PBE+D3(BJ) predicts that SSb2Te2 in R3m has a length of lattice vector a of 4.146 Å, a cell parameter along the c axis of 28.66 Å, a theoretical density of 6.198 g/cm³, an average nearest-neighbor distance of 2.899 Å and an average spacing between adjacent layers of 9.554 Å.
GGA-PBE predicts that hafnium-site indium in Ge2HfSn in R3m (1 out of 7) has a length of lattice vector a of 4.309 Å, a cell parameter along the c axis of 22.00 Å, a mean dopant-site bond length (CN = 4) of 2.720 Å and a relative change in volume per atom of -0.056 %.
GGA-PBEsol predicts that Al2GaInP4 in R3m has a length of lattice vector a of 3.933 Å and a cell parameter along the c axis of 38.59 Å.
GGA-PBEsol gives silicon-site antimony in LaMn2Si2 in I4/mmm (25% Sb doping, -1.5% biaxial strain in the (001) plane) a length of lattice vector a of 3.907 Å, a cell parameter along the c axis of 11.15 Å, a mean dopant-site bond length (CN = 4) of 2.515 Å and a relative change in volume per atom of 4.679 %.
GGA-PBE gives phosphorus-site arsenic in xenotime-type O4PSc (1 out of 6) a length of lattice vector a of 6.701 Å, a cell parameter along the c axis of 5.890 Å, a mean dopant-site bond length (CN = 4) of 1.703 Å and a relative change in volume per atom of 1.978 %.
r²SCAN gives aluminum-site mercury (site 2 of 3) in ordered Ga0.5Al0.5P in P3m1 (1 out of 9) a length of lattice vector a of 3.878 Å, a cell parameter along the c axis of 18.99 Å, a mean dopant-site bond length (CN = 4) of 2.517 Å and a relative change in volume per atom of 1.003 %.
PBE+D3(BJ) gives N substituting for S in ZrSSe in C2/m (8.33% N) a length of lattice vector a of 13.28 Å, a lattice constant b of 3.668 Å, a cell parameter along the c axis of 6.369 Å, a mean dopant-site bond length (CN = 3) of 2.054 Å and a relative change in volume per atom of -1.317 %.
GGA-PBEsol gives CrTe2Zn in R-3m (remark: not the ground state) a length of lattice vector a of 3.931 Å, a cell parameter along the c axis of 19.90 Å, a theoretical density of 6.971 g/cm³, an average nearest-neighbor distance of 2.777 Å and a separation of the closest pair of atoms of 2.742 Å.